Computed values

| Crystal | Symmetry | Functional | Result |
|---|---|---|---|
| trigonal KAgReCl6 | P-31c | r2SCAN+rVV10 | n-type DOS effective mass 8.4 m0; effective DOS Nc (T = 300 K) 6.1e+20 per cm³; energy separation to the next conduction band of the same spin 0.00 eV; hole effective mass 9.4 m0; hole density-of-states effective mass 8.0 m0; VB effective density of states at 300 K 5.7e+20 per cm³ |
| triclinic C15H17IO3 | P-1 | r2SCAN+rVV10 | n-type DOS effective mass 6.6 m0; effective DOS Nc (T = 300 K) 4.2e+20 per cm³; spacing of the two lowest CBs 0.06 eV; hole effective mass 8.3 m0; hole density-of-states effective mass 6.5 m0; VB effective density of states at 300 K 4.1e+20 per cm³ |
| tetragonal CaCd4F10 | I4/mmm | r²SCAN | n-type DOS effective mass 0.50 m0; effective DOS Nc (T = 300 K) 8.9e+18 per cm³; spacing of the two lowest CBs 0.95 eV; hole effective mass 3.5 m0; hole density-of-states effective mass 5.1 m0; VB effective density of states at 300 K 2.9e+20 per cm³ |
| monoclinic SrLaGaS4 | P21/m | r2SCAN+rVV10 | n-type DOS effective mass 0.62 m0; effective DOS Nc (T = 300 K) 1.2e+19 per cm³; spacing of the two lowest CBs 1.03 eV; hole effective mass 0.68 m0; hole density-of-states effective mass 1.3 m0; VB effective density of states at 300 K 3.9e+19 per cm³ |
| monoclinic Li2VOF4 | Cc | r2SCAN+U | n-type DOS effective mass 8.0 m0; effective DOS Nc (T = 300 K) 5.7e+20 per cm³; energy separation to the next conduction band of the same spin 0.01 eV; opposite-spin CB edge relative to the overall CB minimum 0.81 eV; hole density-of-states effective mass 23 m0; VB effective density of states at 300 K 2.8e+21 per cm³ |
| orthorhombic Na2NiCoF8 | Cmmm | r2SCAN+U | n-type DOS effective mass 18 m0; effective DOS Nc (T = 300 K) 1.9e+21 per cm³; energy separation to the next conduction band of the same spin 0.68 eV; hole effective mass 12 m0; hole density-of-states effective mass 16 m0; VB effective density of states at 300 K 1.6e+21 per cm³ |
| Ba2SiP2 | P21/c | r2SCAN+rVV10 | n-type DOS effective mass 0.77 m0; effective DOS Nc (T = 300 K) 1.7e+19 per cm³; spacing of the two lowest CBs 0.30 eV; hole effective mass 0.77 m0; hole density-of-states effective mass 0.72 m0; VB effective density of states at 300 K 1.5e+19 per cm³ |
| triclinic C14H12N2O8 | P-1 | r2SCAN+rVV10 | n-type DOS effective mass 6.5 m0; effective DOS Nc (T = 300 K) 4.2e+20 per cm³; spacing of the two lowest CBs 1.21 eV; hole effective mass 22 m0; hole density-of-states effective mass 12 m0; VB effective density of states at 300 K 1e+21 per cm³ |
| monoclinic manganese tetrafluoride (MnF4) | C2/c | r2SCAN+U+rVV10 | n-type DOS effective mass 7.8 m0; effective DOS Nc (T = 300 K) 5.5e+20 per cm³; energy separation to the next conduction band of the same spin 0.35 eV; hole effective mass 17 m0; hole density-of-states effective mass 17 m0; VB effective density of states at 300 K 1.8e+21 per cm³ |
| monoclinic tantalum dioxyfluoride (TaO2F) | Cc | r²SCAN | n-type DOS effective mass 1.9 m0; effective DOS Nc (T = 300 K) 6.4e+19 per cm³; spacing of the two lowest CBs 0.08 eV; hole effective mass 2.0 m0; hole density-of-states effective mass 7.4 m0; VB effective density of states at 300 K 5e+20 per cm³ |
| rhombohedral K3Sc3HfS8 | R-3m | r²SCAN | n-type DOS effective mass 0.79 m0; effective DOS Nc (T = 300 K) 1.8e+19 per cm³; spacing of the two lowest CBs 0.14 eV; hole effective mass 0.72 m0; hole density-of-states effective mass 1.9 m0; VB effective density of states at 300 K 6.6e+19 per cm³ |
| ZnCl2 | I-42d | r2SCAN+rVV10 | n-type DOS effective mass 0.43 m0; effective DOS Nc (T = 300 K) 7.1e+18 per cm³; spacing of the two lowest CBs 2.02 eV; hole effective mass 2.0 m0; hole density-of-states effective mass 3.2 m0; VB effective density of states at 300 K 1.4e+20 per cm³ |
| RbKHfS3 | C2/c | r2SCAN+rVV10 | n-type DOS effective mass 2.2 m0; effective DOS Nc (T = 300 K) 8.3e+19 per cm³; spacing of the two lowest CBs 0.41 eV; hole effective mass 2.2 m0; hole density-of-states effective mass 3.8 m0; VB effective density of states at 300 K 1.8e+20 per cm³ |
| hexagonal WTeSe | P-6m2 | r2SCAN+rVV10 | n-type DOS effective mass 1.5 m0; effective DOS Nc (T = 300 K) 4.7e+19 per cm³; spacing of the two lowest CBs 0.96 eV; hole effective mass 0.79 m0; hole density-of-states effective mass 1.5 m0; VB effective density of states at 300 K 4.5e+19 per cm³ |
| tetragonal CrZrTaO6 | P42nm | r2SCAN+U | n-type DOS effective mass 1.4 m0; effective DOS Nc (T = 300 K) 4.3e+19 per cm³; energy separation to the next conduction band of the same spin 0.32 eV; hole effective mass 7.1 m0; hole density-of-states effective mass 11 m0; VB effective density of states at 300 K 8.9e+20 per cm³ |
| monoclinic TlCeP2S6 | P21/c | r²SCAN | n-type DOS effective mass 16 m0; effective DOS Nc (T = 300 K) 1.6e+21 per cm³; energy separation to the next conduction band of the same spin 0.00 eV; opposite-spin CB edge relative to the overall CB minimum 0.81 eV; hole density-of-states effective mass 19 m0; VB effective density of states at 300 K 2.2e+21 per cm³ |
| orthorhombic barium fluoride | Pnma | r²SCAN | n-type DOS effective mass 0.79 m0; effective DOS Nc (T = 300 K) 1.7e+19 per cm³; spacing of the two lowest CBs 0.21 eV; hole effective mass 5.7 m0; hole density-of-states effective mass 8.1 m0; VB effective density of states at 300 K 5.8e+20 per cm³ |
| langbeinite-type Ba2Zr2Si3O12 | - | r²SCAN | n-type DOS effective mass 1.4 m0; effective DOS Nc (T = 300 K) 4.1e+19 per cm³; spacing of the two lowest CBs 0.12 eV; hole effective mass 18 m0; hole density-of-states effective mass 17 m0; VB effective density of states at 300 K 1.7e+21 per cm³ |
| CeY2NpO8 | Pmmm | r²SCAN | n-type DOS effective mass 4.3 m0; effective DOS Nc (T = 300 K) 2.2e+20 per cm³; energy separation to the next conduction band of the same spin 0.04 eV; opposite-spin CB edge relative to the overall CB minimum 0.51 eV; hole effective mass 9.6 m0; hole density-of-states effective mass 6.5 m0 |
| monoclinic Tl2NdSmSe4 | P2/m | r2SCAN+rVV10 | n-type DOS effective mass 1.4 m0; effective DOS Nc (T = 300 K) 4.3e+19 per cm³; spacing of the two lowest CBs 0.04 eV; hole effective mass 0.28 m0; hole density-of-states effective mass 0.29 m0; VB effective density of states at 300 K 4e+18 per cm³ |
| triclinic Ni2Mn3Cr(PO4)6 | P1 | r2SCAN+U | n-type DOS effective mass 2.0 m0; effective DOS Nc (T = 300 K) 7.1e+19 per cm³; energy separation to the next conduction band of the same spin 0.39 eV; opposite-spin CB edge relative to the overall CB minimum 0.24 eV; hole effective mass 3.2 m0; hole density-of-states effective mass 3.8 m0 |
| MgV4O8 | Pm | r2SCAN+U | n-type DOS effective mass 3.3 m0; effective DOS Nc (T = 300 K) 1.5e+20 per cm³; energy separation to the next conduction band of the same spin 0.29 eV; opposite-spin CB edge relative to the overall CB minimum 1.09 eV; hole effective mass 3.8 m0; hole density-of-states effective mass 4.5 m0 |
| monoclinic lithium strontium aluminum fluoride (LiSrAlF6) | P21/c | r²SCAN | n-type DOS effective mass 0.58 m0; effective DOS Nc (T = 300 K) 1.1e+19 per cm³; spacing of the two lowest CBs 1.32 eV; hole effective mass 22 m0; hole density-of-states effective mass 21 m0; VB effective density of states at 300 K 2.5e+21 per cm³ |
| tetragonal KIF | I4/mmm | r2SCAN+rVV10 | n-type DOS effective mass 1.0 m0; effective DOS Nc (T = 300 K) 2.7e+19 per cm³; spacing of the two lowest CBs 3.18 eV; hole effective mass 0.96 m0; hole density-of-states effective mass 4.3 m0; VB effective density of states at 300 K 2.2e+20 per cm³ |